Calculated properties

At the DFT (r2SCAN) level, V_O near the a-Al2O3/a-InGa3Zn2O8 interface (2.3 Å into the amorphous InGa3Zn2O8 from interface 2, total charge 0, reaction: the O vacancy + H2 → 2 H on its cations) (remark: one path at one site in one model; only one step of a longer route, starting from an intermediate; not checked against measurements) shows a formation energy of the initial state from the neutral site and gas-phase H2 of 0.88 eV and a ΔETS vs. neutral site + H2(g) of 1.32 eV. According to HISS, an O vacancy near the interface of SiO2 on the (0001) and (000-1) faces of 4H-SiC (5.6 Å into the amorphous SiO2 from interface 2, the C face, (000-1), of 4H-SiC against SiO2, total charge 0, reaction: Si-Si + H2 → Si-H + H-Si) (remark: one path at one site in one model; not checked against measurements) has a formation energy of the initial state from the neutral site and gas-phase H2 of 0.03 eV, a ΔETS vs. neutral site + H2(g) of 2.61 eV and a final-state energy relative to the isolated neutral site and gas-phase H2 of -0.61 eV. According to r²SCAN+rVV10, a normal Si–N bond close to the interface of nitrided SiO2 on Si(001) (0.0 Å into the amorphous SiO2 from interface 2, total charge 0, reaction: Si-N + H2 → Si-H + H-N) (remark: one path at one site in one model; not checked against measurements) has a formation energy of the initial state from the neutral site and gas-phase H2 of 0.43 eV, a ΔETS vs. neutral site + H2(g) of 2.13 eV and a final-state energy relative to the isolated neutral site and gas-phase H2 of 1.04 eV. At the r²SCAN+rVV10 level, an O vacancy near the interface of SiO2 on relaxed Si0.5Ge0.5(001) (0.1 Å into the Si0.5Ge0.5 from interface 1, total charge 0, reaction: Si-Si + H2 → Si-H + H-Si) (remark: one path at one site in one model; the reactants have a lower arrangement; not checked against measurements) shows a formation energy of the initial state from the neutral site and gas-phase H2 of 0.66 eV. At the DFT (r2SCAN) level, near-interfacial oxygen vacancy in the Al2O3/Al0.25Ga0.75N(0001) system (1.1 Å into the amorphous Al2O3 from interface 1, the Ga face, (0001), of Al0.25Ga0.75N against Al2O3, total charge 0, reaction: the O vacancy + H2 → 2 H on its cations) (remark: one path at one site in one model; the start was held apart, and is no minimum; not checked against measurements) shows a formation energy of the initial state from the neutral site and gas-phase H2 of 1.07 eV. According to hybrid DFT (HSE06), a regular Al-O bond near the o-HfO2(100)/a-Al2O3 interface (1.1 Å into the amorphous Al2O3 from interface 1, total charge 0, reaction: Al-O + H2 → Al-H + H-O) (remark: one path at one site in one model; an end point may not be fully relaxed; may include a change elsewhere in the stack; not checked against measurements) has a formation energy of the initial state from the neutral site and gas-phase H2 of 2.01 eV and a final-state energy relative to the isolated neutral site and gas-phase H2 of 2.13 eV. At the RPBE level, near-interfacial oxygen vacancy in the SiO2/GaN(1-100) system (0.7 Å into the amorphous SiO2 from interface 1, total charge 0, reaction: the O vacancy + H2 → 2 H on its cations) (remark: one path at one site in one model; an end point may not be fully relaxed; not checked against measurements) shows a formation energy of the initial state from the neutral site and gas-phase H2 of 0.62 eV. According to r²SCAN+rVV10, an O vacancy near the interface of amorphous La2O3 on amorphous SiO2 (0.3 Å into the amorphous SiO2 from interface 1, total charge 0, reaction: the O vacancy + H2 → 2 H on its cations) (remark: one path at one site in one model; the H2 is bound to the site; the start is hardly a minimum; not checked against measurements) has a formation energy of the initial state from the neutral site and gas-phase H2 of 0.29 eV. At the hybrid DFT (HSE06) level, a regular Si-O bond near the interface of HfSiO4 on Si(001) (0.1 Å into the Si from interface 1, the upper (001) face of Si against HfSiO4, total charge 0, reaction: Si-O + H2 → Si-H + H-O) (remark: one path at one site in one model; not checked against measurements) shows a formation energy of the initial state from the neutral site and gas-phase H2 of 0.27 eV, a ΔETS vs. neutral site + H2(g) of 2.34 eV and a final-state energy relative to the isolated neutral site and gas-phase H2 of 1.25 eV. According to r²SCAN+rVV10, a regular bond between Hf and O near the interface of amorphous HfO2 on monolayer MoS2 (1.6 Å into the amorphous HfO2 from interface 1, total charge 0, reaction: Hf-O + H2 → Hf-H + H-O) (remark: one path at one site in one model; not checked against measurements) has a formation energy of the initial state from the neutral site and gas-phase H2 of 0.59 eV, a ΔETS vs. neutral site + H2(g) of 1.15 eV and a final-state energy relative to the isolated neutral site and gas-phase H2 of 0.93 eV. At the HISS level, a near-interface O vacancy in HfO2/SiO2/strained Si0.75Ge0.25(001) (in-plane lattice constant of Si) (0.3 Å into the Si0.75Ge0.25 from interface 1, the upper (001) face of Si0.75Ge0.25 against SiO2, total charge 0, reaction: Si-Si + H2 → Si-H + H-Si) (remark: one path at one site in one model; not checked against measurements) shows a formation energy of the initial state from the neutral site and gas-phase H2 of -0.24 eV, a ΔETS vs. neutral site + H2(g) of 2.31 eV and a final-state energy relative to the isolated neutral site and gas-phase H2 of 0.45 eV. At the RPBE level, an O vacancy near the interface of amorphous HfO2 on amorphous In3GaZn2O8 (2.0 Å into the amorphous In3GaZn2O8 from interface 2, total charge 0, reaction: the O vacancy + H2 → 2 H on its cations) (remark: one path at one site in one model; only one step of a longer route, starting from an intermediate; not checked against measurements) shows a formation energy of the initial state from the neutral site and gas-phase H2 of 1.24 eV and a ΔETS vs. neutral site + H2(g) of 2.01 eV. According to RPBE, an O vacancy near the interface of amorphous HfO2 on single-layer WSe2 (6.3 Å into the amorphous HfO2 from interface 1, total charge 0, reaction: among the atoms of the O vacancy + H2, a step that breaks Hf-O, Hf-O, Hf-O and Hf-H and forms Hf-H and Hf-O) (remark: one path at one site in one model; the start was held apart, and is no minimum; the H2 is bound to the site; the start differs between HSE06 and r2SCAN; not checked against measurements) has a formation energy of the initial state from the neutral site and gas-phase H2 of 0.71 eV. According to HISS, a regular hafnium–oxygen bond near the interface of HfO2 on In-terminated InP(001) (3.0 Å into the amorphous HfO2 from interface 1, the upper cation-terminated (001) face of InP against HfO2, total charge 0, reaction: Hf-O + H2 → Hf-H + H-O) (remark: one path at one site in one model; the bonds that change differ from those named; may include a change elsewhere in the stack; not checked against measurements) has a formation energy of the initial state from the neutral site and gas-phase H2 of 0.43 eV, a ΔETS vs. neutral site + H2(g) of 1.02 eV and a final-state energy relative to the isolated neutral site and gas-phase H2 of 0.26 eV.